According to r²SCAN, an O atom (bonded to 2 In and 2 Zn; 3.54 Å from the defect) at an O vacancy holding one H (charge -1; as H on metal; the missing O was bonded to 2 In and 1 Ga; nearest metals Ga at 1.6 Å, In at 1.7 Å, In at 2.4 Å, Zn at 3.3 Å and Zn at 3.7 Å) in In-Ga-Zn oxide (amorphous, 5:1:6 metal atomic ratio) (remark: such values missed their lab check; a learned potential made the glass; it may ionize in a larger cell; metals trap two of the electrons, and in HSE06 such forms are almost never as stable as charge +1) has a ¹⁷O NMR quadrupolar coupling parameter C_Q of 2.73 MHz and an asymmetry ηQ of the quadrupole coupling tensor of 0.36. According to PBEsol on r2SCAN geometries, a recoil event initiated on the oxygen sublattice of hafnium oxide HfO₂ (monoclinic baddeleyite structure, axes a < b < c, β = 99°, bonded to 4 Hf, 192-atom cell at 0 K, kicked along [1 0.58 -0.25], 31° from pointing at a bonded neighbour, on a line that passes 1.0 Å from the O atom 2.8 Å ahead, one trajectory after a recoil of 35.7 eV) (remark: not checked against measurements) has an excess energy of the relaxed damaged cell over the undamaged cell of 5.17 eV.